Simulation summary

r²SCAN+U predicts that Cs13Fe17O32 (space group I-4, no. 82) has a G-modulus of 30 GPa and an E of 77 GPa.

r2SCAN gives CaRhGa2 (space group Cmcm, no. 63) a G-modulus of 31 GPa and an E of 79 GPa.

r2SCAN predicts that Ca2CuSnGeAs (space group R3m) has a G-modulus of 40 GPa and an E of 99 GPa.

r2SCAN predicts that Sc3VFe5 (space group R-3m) has a G-modulus of 64 GPa and an E of 161 GPa.

r2SCAN gives SrMg2RuH8 (space group P-3m1, no. 164) a G-modulus of 42 GPa and an E of 101 GPa.

r2SCAN predicts that Ba4CoO4S (space group P3m1, no. 156) has a G-modulus of 22 GPa and an E of 60 GPa.

r²SCAN+rVV10 gives CsInPo2 (space group I4/mcm, no. 140) a G-modulus of 10 GPa and an E of 26 GPa.

r²SCAN+U predicts that KAgNiF6 (space group F-43m, no. 216) has a G-modulus of 40 GPa and an E of 103 GPa.

r²SCAN+U predicts that Cu2FeRh3O7 (space group P-1, no. 2) has a G-modulus of 46 GPa and an E of 122 GPa.

r²SCAN+rVV10 gives PO (space group P-1, no. 2) a G-modulus of 16 GPa and an E of 40 GPa.

r²SCAN+U predicts that Ni3(PO4)2 (space group P21/c, no. 14) has a G-modulus of 43 GPa and an E of 112 GPa.

r2SCAN gives Ti4Fe3RuRh3Sn4 (space group P-43m, no. 215) a G-modulus of 63 GPa and an E of 168 GPa.

r2SCAN predicts that layered LiTiO2 (space group R-3m) has a G-modulus of 80 GPa and an E of 200 GPa.

r2SCAN gives Mn2B5 (space group P63/mmc, no. 194) a G-modulus of 255 GPa and an E of 595 GPa.

r²SCAN+U gives NiTiO3 (space group R3c) a G-modulus of 85 GPa and an E of 223 GPa.

r2SCAN gives MnRuIrSi (space group F-43m, no. 216) a G-modulus of 121 GPa and an E of 315 GPa.